With RPBE, we obtain for a ZnSnBiSb(0001) slab in R3m an E_surf of 0.14 J/m^2. With r2SCAN meta-GGA, we obtain for a Cd2Ge2As3P(2 0 -1) slab in C2 an E_surf of 0.69 J/m^2.